Calculated properties

| Formula | Case | Functional | Remark | Reactive adsorption energy from the gas (negative if exothermic) [eV] |
|---|---|---|---|---|
| NF3 adsorbed on hydroxylated wurtzite ZnO(10-10), with 3.0 terminal OH, 3.0 bridging OH and 3.0 H2O per nm² | coverage 0.75 per nm², reacted: split into NO (with O from the surface, unbound), 2 × F (unbound) and F (on Zn), 3 F-N bonds opened | r2SCAN+rVV10 | not checked against measurements; other products may be lower | -3.95 |